Computed values

Calculations on SiGe (space group R-3m) with GW (G₀W₀@PBE) yield a calculated band gap of 0.92 eV. When Si0.5Ge0.5 (alloy, amorphous) is measured, the optical gap is 1.43 eV (film, hydrogenated a-Si,Ge:H, about 50 at.% Ge, magnetron sputtered, Tauc plot).
Calculations on tetragonal WO3 (space group P4/nmm, tetragonal) (-3% (001) biaxial strain) with GW (G₀W₀@PBE) yield a calculated band gap of 1.25 eV. As measured, unstrained WO3 (P21/c) has a band gap of 2.76 eV.